DFT results

DFT-PBEsol run on Fe2Co3 in P3m1 (remark: doubtful) finished: density of states N(E) averaged over approximately EF ± 0.2 eV = 1.211 states/eV per atom, spin polarisation in the vicinity of the Fermi level = -44.50 %
BLYP run on Ta5Cr4 in I4/mmm finished: density of states N(E) averaged over approximately EF ± 0.2 eV = 0.813 states/eV per atom